Computed values

| Crystal | Space group | System | Method | Remark | Result |
|---|---|---|---|---|---|
| CuAsO4 | I41md | (110) surface, 9.0 Å film | DFT-PBEsol | - | calculated E$_g$ (direct) 0.426 eV |
| monoclinic SnSi$_6$C | Cm | (010) surface plane, 3.6 Å thick layer | rev-vdW-DF2 | - | CBM depth below vacuum 4.38 eV |
| B2 osmium monosilicide | - | Ru replacing Os, 1 out of 16 | MACE-MPA-0 (machine-learned potential) | - | energy of substitution -0.59 eV |
| tetragonal Hf$_2$ZrNbN$_4$ | P4/mmm | neutral N vacancy (next to 4 Hf and 2 Zr), 32-atom simulation cell, with respect to the elemental phases | DFT-PBEsol | doubtful | formation energy 3.46 eV |
| tetragonal CaRuO$_4$ | I4$_1$ | neutral Ca self-interstitial, 24 atoms/cell | DFT-PBEsol | doubtful | total magnetic moment per cell 0.490 μB; largest on-site spin moment 0.314 μB |
| tetragonal CdInGaSiAs$_4$ | I-4 | - | DFT-PBEsol | - | mean atomic volume 24.5 Å³ per atom |
| tetragonal ordered Rb$_{0.8}$K$_{0.2}$I | I4/mmm | (001) surface plane, 18.1 Å thick layer | DFT-HSE06 | - | γ$_{surf}$ 0.08 J m-2 |
| hexagonal PdNi$_5$ | P-62m | (10-10) surface plane, 3.8 Å thick layer | DFT (LDA) | doubtful: it includes the strain energy of another functional's geometry | γ$_{surf}$ 3.11 J m-2 |
| A15 trimolybdenum silicide | - | Pd replacing Si, 12.5% Pd doping | r²SCAN-L | - | DOS within ~0.4 eV of E$_F$ 0.492 states/eV per atom |
| tetragonal MoPd$_7$ | I4/mmm | - | MEAM (force field) | without LO-TO splitting | highest Γ-point phonon frequency 229 cm-1 |
| monoclinic In$_2$B$_2$PAs$_3$ | Cm | (010) surface plane, 9.3 Å thick layer | DFT-PBEsol | - | calculated bandgap energy 0.31 eV |
| CrB-type strontium monogermanide | Cmcm | - | DFT-HSE06 | - | DOS within ~0.4 eV of E$_F$ 0.284 states/eV per atom |
| Mn5Si3-type Zr5Si3 | P63/mcm | Bi substituting for Zr (8-fold site), 1 in 20 | DFT-HSE06 | - | DOS within ~0.4 eV of E$_F$ 0.402 states/eV per atom |
| monoclinic CaY$_2$ZrP$_4$ | P2/m | neutral Zr antisite on the Ca site, 32 atoms/cell | DFT (LDA) | - | DOS within ~0.4 eV of E$_F$ 0.195 states/eV per atom |
| dichlorodioxomolybdenum(VI) | - | N replacing O (site 2 of 2) in a sheet, 1 out of 8 | r²SCAN+rVV10 | - | calculated largest E$_g$ near the Fermi energy 1.973 eV; calculated electronic gap between occupied and empty levels 0.558 eV |
| La2Fe2Al2C | C2/m | (010) surface, 4.2 Å film | HISS+SOC | doubtful: it includes the strain energy of another functional's geometry | γ$_{surf}$ 1.55 J m-2 |
| orthorhombic Ti$_4$FeNi | Cmmm | - | r²SCAN+rVV10 | - | mean atomic volume 14.1 Å³ per atom |
| tetragonal Y$_4$AgZn | P4/mmm | (110) surface plane, 7.5 Å thick layer | DFT-r2SCAN | - | average nearest-neighbor distance ⟨d$_{NN}$⟩ 3.027 Å; distance between the top and bottom atomic planes of the slab 4.872 Å; shortest interatomic distance 2.984 Å |
| tetragonal TaWMoSi$_6$ | I4mm | (110) surface plane, 6.8 Å thick layer | rev-vdW-DF2 | - | DOS within ~0.2 eV of E$_F$ 0.656 states/eV per atom |
| Pb4O2SBr2 | C2/m | - | r²SCAN+rVV10 | - | formation energy per atom -1.21 eV atom⁻¹ |
| monoclinic In$_2$GaSb$_3$ | C2/m | - | HISS | - | DOS within ~0.4 eV of E$_F$ 0.275 states/eV per atom |
| Mg2Pb2SnS5 | R3m | (11-20) surface, 7.9 Å film | DFT-r2SCAN | doubtful: the cells may differ in a second way, such as a distortion that only some of them made, so their differences needn't come from the stated change | γ$_{surf}$ 0.28 J m-2 |
| ScPbIO6 | P312 | neutral I interstitial, 27-atom cell | WC | - | total magnetic moment per cell 0.991 μB; largest on-site spin moment 0.252 μB |
| trigonal ScIn$_2$N$_3$ | P3m1 | neutral Sc antisite on the In site (site 1 of 2), 24-atom simulation cell, with respect to the elemental phases | DFT-r2SCAN | - | formation energy -3.50 eV |
| wolframite InTaO4 | P2/c | C substituting for O (next to 1 In and 2 Ta), 1 in 16 | DFT-r2SCAN | - | total magnetic moment per cell 2 μB; largest on-site spin moment 1.171 μB |
| LaSeCl | Pnma | (100) surface, 11.3 Å film | DFT (LDA) | - | CBM depth below vacuum 4.75 eV |
| alpha-cristobalite germanium(IV) oxide | P4$_1$2$_1$2 | neutral Ge vacancy, O-rich limit, 24-atom supercell | MS1 | doubtful: it includes the strain energy of another functional's geometry | formation energy 6.38 eV |
| In4GaB2As7 | Imm2 | - | DFT-HSE06 | - | calculated largest E$_g$ near the Fermi energy 0.431 eV; calculated electronic gap between occupied and empty levels 0.431 eV |
| cinnabar-type mercury monoxide | - | Ge replacing O, 1 out of 12 | DFT (LDA) | - | energy of substitution 2.97 eV |
| D019 trinickel aluminide | - | (10-10) surface plane, 8.7 Å thick layer | mTASK | - | DOS within ~0.2 eV of E$_F$ 0.660 states/eV per atom; spin polarization P close to the Fermi level -33.96 %; largest on-site spin moment 0.735 μB |
| tetragonal LaIr$_4$Ge$_6$ | I-42m | (001) surface plane, 13.4 Å thick layer | PET-OMat-S (machine-learned potential) | - | γ$_{surf}$ 1.04 J m-2 |
| Rb6Li2Ag4Bi3Sb | Cm | - | MACE-MPA-0 (machine-learned potential) | doubtful: it relaxed to a cell whose proportions differ from the given one's by over 8% | largest normal-mode wavenumber at the simulation cell's Brillouin-zone center 210.4 cm-1; energy relative to the composition-weighted average of Rb$_3$LiAg$_2$Bi$_2$ and Rb$_3$LiAg$_2$Sb$_2$ in their Pm forms 0.450 meV atom⁻¹ |